Simulation summary

* tetragonal (P4mm) PbTiO3(001) sandwiched between short-circuited Pt(001) electrodes, 17 cation planes thick, ending in TiO2, fcc Pt strained to fit the film, abrupt single-domain model, planes counted from the interface that the polarization points away from: r2SCAN+rVV10 (remark: not checked against measurements) mean cation Bader charge q_Bader in cation plane 13 2.29 e, mean cation Bader charge q_Bader in cation plane 14 1.43 e, mean cation Bader charge q_Bader in cation plane 15 2.29 e, mean cation Bader charge q_Bader in cation plane 16 1.43 e, mean cation Bader charge q_Bader in cation plane 17 2.12 e